{"formula": "Cu2ICl", "sg": "P-4m2", "xc": "GFN1-xTB (tight binding)", "computed band gap [eV]": 2.0}